DFT results

crystal, system, functional, remark, result
tetragonal (P42/nmc) ZrO2 with Sr on 3.12% of the cation sites and compensating vacancies on 1.56% of the O sites, "clamped to the polar phase's (111) plane at -2% biaxial strain, in its own lowest orientation, one quasi-random Zr31SrO63 cell", r²SCAN, "the same calculation in r2SCAN+rVV10 missed its lab check; the tetragonal cell is distorted, and is tetragonal only on average", "mean static permittivity (at fixed strain) 36.9; static permittivity normal to the film (at fixed strain, with its fourfold axis at about 55° to the film's normal) 38.6; lowest principal static permittivity (at fixed strain) 20.3; middle principal static permittivity (at fixed strain) 43.9; highest principal static permittivity (at fixed strain) 46.4"
Ce-doped polar orthorhombic HfO2 (Pca2₁) with Ce on 6.25% of cation sites, "(111) film, -2% biaxial strain, one Hf30Ce2O64 SQS", r2SCAN+rVV10, not checked against measurements, mean static permittivity (at fixed strain) 21.2; static permittivity normal to the film (at fixed strain) 22.6; mean optical permittivity 4.89; static permittivity along the long axis a (at fixed strain) 18.8; static permittivity along b (at fixed strain) 22.5; static permittivity along the polar axis c (at fixed strain) 22.3
"ZrO2:Y (Pca2₁, Y on 12.5% of cation sites, 3.12% of O sites vacant for charge balance), dopants filling adjacent (010) cation planes in turn", "relaxed lattice, Zr28Y4O62 simulation cell", LDA, the polar phase is strongly distorted, mean static permittivity (at fixed strain) 36.4; mean optical permittivity 5.30; static permittivity along the long axis a (at fixed strain) 24.0; static permittivity along b (at fixed strain) 28.8; static permittivity along the polar axis c (at fixed strain) 56.3
oxygen-deficient Sc-doped rutile TiO2 (2 Ti-site Sc and 1 O vacancy in 8 f.u.), "most stable configuration found, fully relaxed cell, orthorhombic Imm2, parent rutile axes with a ≤ b, monodomain, constant strain, T = 0 K", PBEsol, the same calculation in r2SCAN+rVV10 missed its lab check; undoped rutile TiO2 comes out much too soft, mean static permittivity 40.0; static permittivity along a 39.3; static permittivity along b 39.3; static permittivity along c 41.3
TiO2 (rutile), "(110) film at +1% biaxial strain, space group Imma, the ideal rutile cell's axes a ≤ b, single domain at 0 K and fixed strain", PBEsol, the same calculation in r2SCAN+rVV10 missed its lab check; undoped rutile TiO2 comes out much too soft, mean static permittivity 750; static permittivity normal to the film 224; static permittivity along a 209; static permittivity along b 209; static permittivity along c 1830
polar orthorhombic (Pca21) ZrO2 with Ti on 6.25% of the cation sites, "(001) film at +2% biaxial strain, one quasi-random Zr30Ti2O64 cell", LDA, not checked against measurements, mean static permittivity (at fixed strain) 28.9; static permittivity normal to the film (at fixed strain) 30.2; mean optical permittivity 5.61; static permittivity along the long axis a (at fixed strain) 23.7; static permittivity along b (at fixed strain) 32.7; static permittivity along the polar axis c (at fixed strain) 30.2
charge-compensated Er-doped tetragonal ZrO2 (P42/nmc) with Er on 18.8% of cation sites and vacancies on 4.69% of O sites, "0 GPa, Zr26Er6O61 quasirandom supercell, single configuration", r2SCAN+rVV10, this method missed its lab check; nearer to cubic than to tetragonal, mean static permittivity (at fixed strain) 32.4; lowest principal static permittivity (at fixed strain) 30.2; middle principal static permittivity (at fixed strain) 32.8; highest principal static permittivity (at fixed strain) 34.2
polar orthorhombic HfO2 (space group Pca2_1) with 6.25% of the cations replaced by La and 6.25% by Nb, "(001) film, 0% biaxial strain, one Hf28La2Nb2O64 SQS", r²SCAN, not checked against measurements, mean static permittivity (at fixed strain) 24.4; static permittivity normal to the film (at fixed strain) 25.1; mean optical permittivity 4.81; static permittivity along the long axis a (at fixed strain) 21.1; static permittivity along b (at fixed strain) 27.0; static permittivity along the polar axis c (at fixed strain) 25.1
a (100) superlattice of rutile TiO2 and ZrO2, "1 and 1 cation planes in turn, stress-free, space group Cmc21, the ideal rutile cell's axes, single domain at 0 K and fixed strain", LDA, "the same calculation in r2SCAN+rVV10 missed its lab check; the cell is polar, so this may be a frozen ferroelectric's response; undoped rutile TiO2 comes out much too soft", mean static permittivity 42.1; static permittivity normal to the layers 41.0; static permittivity along a 41.0; static permittivity along b 41.0; static permittivity along c 44.2
perovskite SrHfO3 with 4 Sr replaced by Ba in a supercell of 8 formula units, "one quasi-random cell, stress-free, space group Pmm2, pseudocubic axes a ≤ b ≤ c, single domain at 0 K and fixed strain", PBEsol, the same calculation in r2SCAN+rVV10 missed its lab check; a very soft mode makes the permittivity uncertain along one axis, mean static permittivity 40.0; static permittivity along a 44.1; static permittivity along b 39.7; static permittivity along c 36.2
charge-compensated La-doped tetragonal HfO2 (P42/nmc) with La on 6.25% of cation sites and vacancies on 1.56% of O sites, "on a (111) polar-phase template at -2% epitaxial strain, in its own energetically favored orientation, one Hf30La2O63 quasirandom configuration", r2SCAN+rVV10, "this method missed its lab check; the tetragonal cell is distorted, and is tetragonal only on average", "mean static permittivity (at fixed strain) 31.8; static permittivity normal to the film (at fixed strain, with its fourfold axis at about 55° to the film's normal) 41.3; lowest principal static permittivity (at fixed strain) 23.1; middle principal static permittivity (at fixed strain) 25.7; highest principal static permittivity (at fixed strain) 46.5"
monoclinic (P21/c) HfO2 with Al on 6.25% and Ti on 3.12% of cation sites and compensating vacancies on 1.56% of O sites, "0 GPa, Hf29Al2TiO63 quasirandom supercell, single configuration", PBEsol, -, mean static permittivity (at fixed strain) 18.7; lowest principal static permittivity (at fixed strain) 15.4; middle principal static permittivity (at fixed strain) 19.2; highest principal static permittivity (at fixed strain) 21.6
perovskite BaTiO3 with 5 Ti replaced by Zr in a supercell of 8 formula units, "one quasi-random cell, stress-free, space group Amm2, pseudocubic axes a ≤ b ≤ c, single domain at 0 K and fixed strain", r2SCAN+rVV10 with PBEsol's Born charges and ε∞, "this method missed its lab check; functionals give different space groups; the cell is polar, so this may be a frozen ferroelectric's response", mean static permittivity 72.4; static permittivity along a 87.0; static permittivity along b 65.1; static permittivity along c 65.1
charge-compensated Ca-doped tetragonal HfO2 (P42/nmc) with Ca on 6.25% of cation sites and vacancies on 3.12% of O sites, "on a (001) polar-phase template at +2% epitaxial strain, in its own energetically favored orientation, one Hf30Ca2O62 quasirandom configuration", LDA, "the same calculation in r2SCAN+rVV10 missed its lab check; the tetragonal cell is distorted, and is tetragonal only on average", "mean static permittivity (at fixed strain) 30.1; static permittivity normal to the film (at fixed strain, with its fourfold axis in the film's plane) 36.3; lowest principal static permittivity (at fixed strain) 23.1; middle principal static permittivity (at fixed strain) 29.1; highest principal static permittivity (at fixed strain) 38.1"
HfO2 in the tetragonal P42/nmc structure with Nb replacing 6.25% of the cations and N replacing 3.12% of the anions, "0 GPa, Hf30Nb2O62N2 quasirandom supercell, single configuration", r²SCAN, "the same calculation in r2SCAN+rVV10 missed its lab check; the tetragonal cell is distorted, and is tetragonal only on average; the cell is held, and may deform if free; functionals disagree widely", mean static permittivity (at fixed strain) 33.8; lowest principal static permittivity (at fixed strain) 18.8; middle principal static permittivity (at fixed strain) 35.0; highest principal static permittivity (at fixed strain) 47.6
polar orthorhombic ZrO2 (space group Pca2_1) with 3.12% of the cations replaced by Zn and 3.12% by Mo, "0 GPa, Zr30ZnMoO64 quasirandom supercell, single configuration", PBEsol, -, mean static permittivity (at fixed strain) 28.4; static permittivity along the long axis a (at fixed strain) 23.9; static permittivity along b (at fixed strain) 30.7; static permittivity along the polar axis c (at fixed strain) 30.6
"titanium-doped tetragonal-phase Hf0.5Zr0.5O2 (P42/nmc), doping level 9.38% of cation sites", "0 GPa, Zr15Hf14Ti3O64 quasirandom supercell, single configuration", r2SCAN+rVV10, "this method missed its lab check; the tetragonal cell is distorted, and is tetragonal only on average", mean static permittivity (at fixed strain) 44.8; lowest principal static permittivity (at fixed strain) 18.2; middle principal static permittivity (at fixed strain) 50.8; highest principal static permittivity (at fixed strain) 65.6
"monoclinic Hf0.5Zr0.5O2, space group P21/c, with Ce substituted on 6.25% of the cation sublattice", "0 GPa, Hf15Zr15Ce2O64 quasirandom supercell, single configuration", r²SCAN, -, mean static permittivity (at fixed strain) 19.8; lowest principal static permittivity (at fixed strain) 16.5; middle principal static permittivity (at fixed strain) 20.4; highest principal static permittivity (at fixed strain) 22.3
"monoclinic (P21/c) HfO2 with Ce on 12.5% of the cation sites, with the dopants clustered on neighbouring sites", "stress-free, Hf28Ce4O64 cell", LDA, -, mean static permittivity (at fixed strain) 19.3; lowest principal static permittivity (at fixed strain) 16.2; middle principal static permittivity (at fixed strain) 19.8; highest principal static permittivity (at fixed strain) 22.0
polar orthorhombic (Pca21) ZrO2 with Fe on 12.5% of the cation sites and compensating vacancies on 3.12% of the O sites, "stress-free, one quasi-random Zr28Fe4O62 cell", LDA, "the gap is narrow, which makes responses unsure", mean static permittivity (at fixed strain) 30.2; static permittivity along the long axis a (at fixed strain) 22.7; static permittivity along b (at fixed strain) 29.2; static permittivity along the polar axis c (at fixed strain) 38.5
12.5 cat.% La-doped tetragonal (P42/nmc) ZrO2 with charge-compensating vacancies on 3.12% of the oxygen sites and the dopants filling consecutive cation planes perpendicular to the c axis of the polar phase, "relaxed lattice, Zr28La4O62 simulation cell", r²SCAN, "the same calculation in r2SCAN+rVV10 missed its lab check; the tetragonal cell is distorted, and is tetragonal only on average", mean static permittivity (at fixed strain) 39.6; lowest principal static permittivity (at fixed strain) 33.0; middle principal static permittivity (at fixed strain) 42.4; highest principal static permittivity (at fixed strain) 43.3
polar orthorhombic (Pca21) ZrO2 with Ba on 3.12% of the cation sites and compensating vacancies on 1.56% of the O sites, "(001) film, +2% biaxial strain, one Zr31BaO63 SQS", PBEsol, not checked against measurements, mean static permittivity (at fixed strain) 29.7; static permittivity normal to the film (at fixed strain) 31.0; mean optical permittivity 5.47; static permittivity along the long axis a (at fixed strain) 24.8; static permittivity along b (at fixed strain) 33.3; static permittivity along the polar axis c (at fixed strain) 31.0
"gadolinium and tantalum co-doped tetragonal-phase HfO2 (P42/nmc), at 3.12% and 3.12% of cation sites, respectively", "0 GPa, Hf30GdTaO64 quasirandom supercell, single configuration", LDA, "the same calculation in r2SCAN+rVV10 missed its lab check; the cell is held, and may deform if free; linear only in small fields", mean static permittivity (at fixed strain) 62.1; lowest principal static permittivity (at fixed strain) 19.3; middle principal static permittivity (at fixed strain) 78.1; highest principal static permittivity (at fixed strain) 88.9
gadolinium- and germanium-doped Pca2_1 ZrO2 with the two dopants on 6.25% and 3.12% of the cation sites respectively and 1.56% of the O sites vacant for charge compensation, "0 GPa, Zr29Gd2GeO63 quasirandom supercell, single configuration", LDA, -, mean static permittivity (at fixed strain) 28.0; static permittivity along the long axis a (at fixed strain) 22.1; static permittivity along b (at fixed strain) 28.1; static permittivity along the polar axis c (at fixed strain) 33.6